Calculated properties

With SCAN+rVV10, we obtain for Al2 Ni2 Si2 Ta1 Ti1 in Pmm2 (remark: doubtful: the cell and its end members may not have kept one structure) an enthalpy of mixing ΔH_mix from the Pmm2 end members TiTaNi₂Al₄ and TiTaNi₂Si₄ of 34.39 meV atom⁻¹.

With GGA-PBEsol, we obtain for Al3 Ni2 Si1 Ta1 Ti1 in Pmm2 (remark: doubtful: the cell and its end members may not have kept one structure) an enthalpy of mixing ΔH_mix from the Pmm2 end members TiTaNi₂Al₄ and TiTaNi₂Si₄ of -9.831 meV atom⁻¹.